Calculated properties

| formula | space group | system | functional | result |
|---|---|---|---|---|
| RbTlO2 | R3m | on the lattice of KTlO2 | DFT (r2SCAN) | calculated bandgap 1.5 eV |
| TaNbC | Fmmm | - | PBEsol+DMFT | largest long-lived d-shell local moment in the paramagnetic state 0.000 μB; maximum equal-time d-shell moment 1.678 μB; ratio of the quasiparticle effective mass to the band mass 1.040 |